Simulation summary

* C on O's site in a stack of monoclinic HfO2(001) between TiN(111) electrodes, 1.4 Å from the electrode's outer plane at interface 1, at a site bonded to 2 Hf + 1 Ti, 6.3×10¹³ per cm²: LAK (remark: one site in one model; the defect moves or rebonds away from this site) number of Bader electrons that the electrode gains from the defect -0.85, Bader charge of the C atom -2.17 e